Simulation summary

WMoB (Fmmm), partner: sapphire(0001); r2SCAN; interfacial work of adhesion to the α-alumina (0001) surface, computed with r2SCAN 1.25 J m-2; wetting ratio Wa/Wc on α-Al₂O₃(0001) from the r2SCAN meta-GGA 0.20